DFT results

1. Cu4TiS4 (space group I-42m): HSE06 average volume per atom 18 A^3/atom
2. orthorhombic Sn1 Sr2 (100) (space group Pnma), slab: large: the study of adsorption in HSE06+D4 (starting from r²SCAN's structures) HSE06-D4 adsorption energy of CO -0.56 eV